DFT results

crystal	symmetry	system	functional	E_surf [J/m²]
BeCdSn2P4	I-4	(100) facet, 5.7 Å film	DFT (r2SCAN)	0.78